First-principles data

Q: What does DFT-r2SCAN give for KCuO (space group I4/mmm)?
A: The lowest Γ-point phonon frequency excluding acoustic modes (imaginary reported as negative) is 61.29 1/cm.

Task: estimate the PET-OMAD-S (machine-learned potential) result for MgCdZnS$_3$ (magnesium cadmium zinc sulfide) (space group Cm, no. 8).
Answer: lowest Γ-point phonon frequency excluding acoustic modes (imaginary reported as negative) 62.85 1/cm